Calculated properties

| Formula | Space group | Case | Method | Remark | Magnetic moment [μB per atom] |
|---|---|---|---|---|---|
| NbCo₂ | P6₃/mmc, #194 | -0.8% biaxial strain in the (0001) plane | HSE | doubtful | 1.4 |